Computed values

Task: estimate the r²SCAN result for CaLaPb₆ (Fm3̄m, No. 225).
Answer: ΔH_f -0.47 eV/atom